Computed values

Sn₃HgPb₂S₆ [P3̄1m]
functional: GGA-PBEsol
remark: doubtful: the cell and its end members may not have kept one structure
energy of mixing from SnHgS2 and SnPbS2 in the P-3m1 structure: 22.31 meV/atom